Simulation summary

Task: estimate the r2SCAN+rVV10 result for AuPbSb (P63mc).
Answer: ε_2^inter(3 eV) 23 and ε_2^inter(5 eV) 4.2

Q: What does r2SCAN+U give for gamma-CoV2O6?
A: The paramagnetic Curie temperature θ_p is 16 K.

Task: estimate the r²SCAN result for Ba1 Y1 Zn4 (P6/mmm, No. 191).
Answer: electronic density of states at the Fermi level N(E_F) 0.67 per eV per atom

Task: estimate the r²SCAN result for Au7 Cu5 La1 (Imm2, No. 44).
Answer: ε_2^inter(3 eV) 11 and ε_2^inter(5 eV) 5.2

Q: What does r2SCAN+rVV10 give for Bi1 Pt1 Sr1 (P-6m2, No. 187)?
A: The distance between the nearest platinum and bismuth atoms is 2.71 Å and the distance between the nearest strontium and bismuth atoms is 3.47 Å.

Task: estimate the r2SCAN+U result for B3 Ba3 Fe1 O9 (R-3, No. 148).
Answer: electron density-of-states effective mass 25 m_0, N_c at 300 K 3.1e+21 cm⁻³, energy separation to the next conduction band of the same spin 0.00 eV, energy separation to the opposite-spin conduction band minimum 0.06 eV, hole effective mass m_p* 9.9 m_0 and hole DOS effective mass 8.1 m_0

Task: estimate the r²SCAN result for Al2 Au2 Zr1 (P4/nmm, No. 129).
Answer: ε_2^inter(3 eV) 18 and ε_2^inter(5 eV) 7.4

Q: What does r²SCAN give for Y2Ni12Si7 (P-6)?
A: The E_form is -0.67 eV/atom.

Task: estimate the r²SCAN result for Au1 Ga4 Ni1 Y2 (Amm2, No. 38).
Answer: Fermi-level density of states g(E_F) in the presence of SOC 0.24 per eV per atom

Task: estimate the r²SCAN result for As2 Ca1 Ni3 (C2/m, No. 12).
Answer: ε_1 at 633 nm -1.3 and Im(ε) at 633 nm 13

Task: estimate the r2SCAN+rVV10 shifted to the HSE06 gap result for Rb3La3USe8 (R-3m).
Answer: n(0) 2.09, high-frequency dielectric constant 4.35, 589 nm refractive index 2.17, birefringence in the long-wavelength limit 0.143, double refraction for 589 nm light 0.174 and absorption threshold for vertical transitions at α = 1 μm⁻¹ 2.77 eV

Task: estimate the r²SCAN result for Ag1 Ga2 Mg1 (C2/c, No. 15).
Answer: plasma frequency ω_p 6.27 eV, rms band velocity at the Fermi level 9.62 ×10⁵ m/s, product of resistivity and mean free path 12.7 ×10⁻¹⁶ Ω m², smallest principal plasma frequency 5.71 eV, maximum plasma energy ħω_p 7.04 eV and resistivity–mean free path product along the best axis 10.6 ×10⁻¹⁶ Ω m²

Task: estimate the r²SCAN result for Ba3 Co1 F1 N2 (P4/mmm, No. 123).
Answer: number of electrons in occupied 5p states per Ba atom 5.9, normalized first moment of the occupied Ba 5p projected density of states about E_F -13.79 eV, number of electrons in occupied 3d states per Co atom 7.5, normalized first moment of the occupied Co 3d projected density of states about E_F -2.52 eV, number of electrons in occupied 2p states per N atom 4.6 and normalized first moment of the occupied N 2p projected density of states about E_F -2.33 eV

Q: What does r²SCAN give for Pd4 Sb4 Zr3 (I-42m, No. 121)?
A: The ab-plane hole mass is 0.51 m_0 and the hole eff. mass (c direction) is 1.6 m_0.

Task: estimate the r²SCAN result for La3Mg3AuTl2 (P-62m).
Answer: ρλ along the worst axis 38.2 ×10⁻¹⁶ Ω m²

Q: What does r2SCAN shifted to the HSE06 gap give for Ag2 F8 Sr1 (I422, No. 97)?
A: The n(0) is 1.66, the high-frequency dielectric constant is 2.75, the 589 nm refractive index is 1.70, the birefringence in the long-wavelength limit is 0.142, the double refraction for 589 nm light is 0.159 and the Abbe number is 22.